Crystal & Symmetry & Method & Result \\
\hline
NaFeCmWO6 & P21 & r2SCAN+U & electrons per atom (filled shells, Fe 3d) 6.1; band centre from the valence band top (filled shells, Fe 3d) -3.48 eV; electrons per atom (filled shells, Cm 6d) 1.2; band centre from the valence band top (filled shells, Cm 6d) -4.52 eV; electrons per atom (filled shells, Cm 5f) 7.1; band centre from the valence band top (filled shells, Cm 5f) -1.83 eV \\
Ba$_2$MnTiS$_6$ & R$\bar{3}$m & DFT (r2SCAN) & electrons per atom (filled shells, Ba 5p) 6.0; band centre from the valence band top (filled shells, Ba 5p) -12.73 eV; electrons per atom (filled shells, Mn 3d) 5.3; band centre from the valence band top (filled shells, Mn 3d) -3.75 eV; electrons per atom (filled shells, Ti 3d) 2.7; electrons per atom (filled shells, S 3p) 4.9 \\
BaMg$_2$P$_2$ & P$\bar{3}$m1 & r2SCAN+rVV10 & electrons per atom (filled shells, Ba 5p) 6.0; band centre from the valence band top (filled shells, Ba 5p) -12.66 eV; electrons per atom (filled shells, P 3p) 5.0; band centre from the valence band top (filled shells, P 3p) -1.47 eV \\
C10H10O6 & C2/c & r2SCAN+rVV10 & electrons per atom (filled shells, C 2p) 2.5; band centre from the valence band top (filled shells, C 2p) -5.63 eV; electrons per atom (filled shells, H 1s) 0.6; band centre from the valence band top (filled shells, H 1s) -6.07 eV; electrons per atom (filled shells, O 2p) 4.5; band centre from the valence band top (filled shells, O 2p) -4.64 eV \\
Ba$_2$SrMg$_2$ & Cmmm & DFT (r2SCAN) & electrons per atom (filled shells, Ba 5p) 6.0; band centre from the Fermi level (filled shells, Ba 5p) -14.59 eV \\
V4GaSiN2 & P-6m2 & DFT (r2SCAN) & electrons per atom (filled shells, V 3d) 3.8; band centre from the Fermi level (filled shells, V 3d) -2.68 eV; electrons per atom (filled shells, Ga 4s) 1.1; band centre from the Fermi level (filled shells, Ga 4s) -6.82 eV; electrons per atom (filled shells, Ga 4p) 2.3; band centre from the Fermi level (filled shells, Ga 4p) -3.75 eV \\
Pd$_7$S$_4$ & P2$_1$2$_1$2 & DFT (r2SCAN) & electrons per atom (filled shells, Pd 4d) 9.1; band centre from the Fermi level (filled shells, Pd 4d) -2.89 eV; electrons per atom (filled shells, S 3p) 4.4; band centre from the Fermi level (filled shells, S 3p) -4.76 eV \\
LaNi$_2$Si$_2$ & P4/nmm & DFT (r2SCAN) & electrons per atom (filled shells, Si 3p) 3.0; band centre from the Fermi level (filled shells, Si 3p) -3.25 eV \\
Na$_4$CeAc$_3$S$_8$ & R$\bar{3}$m & r2SCAN+rVV10 & electrons per atom (filled shells, Ce 5d) 1.7; electrons per atom (filled shells, Ce 4f) 1.2; band centre from the valence band top (filled shells, Ce 4f) -0.26 eV; electrons per atom (filled shells, Ac 6d) 1.8; electrons per atom (filled shells, Ac 5f) 0.4; band centre from the valence band top (filled shells, Ac 5f) -2.76 eV \\
Sr2Mg5Ga3 & Cmc21 & DFT (r2SCAN) & electrons per atom (filled shells, Ga 4s) 1.7; band centre from the Fermi level (filled shells, Ga 4s) -6.03 eV; electrons per atom (filled shells, Ga 4p) 3.7; band centre from the Fermi level (filled shells, Ga 4p) -1.61 eV \\
FePd$_6$Bi & P4/mmm & DFT (r2SCAN) & electrons per atom (filled shells, Fe 3d) 6.3; band centre from the Fermi level (filled shells, Fe 3d) -4.30 eV; electrons per atom (filled shells, Pd 4d) 9.3; band centre from the Fermi level (filled shells, Pd 4d) -2.80 eV; electrons per atom (filled shells, Bi 6s) 1.7; band centre from the Fermi level (filled shells, Bi 6s) -11.30 eV \\
Ca$_7$Ge$_6$ & Pnma & DFT (r2SCAN) & electrons per atom (filled shells, Ge 4s) 1.6; band centre from the Fermi level (filled shells, Ge 4s) -7.89 eV; electrons per atom (filled shells, Ge 4p) 3.8; band centre from the Fermi level (filled shells, Ge 4p) -1.72 eV \\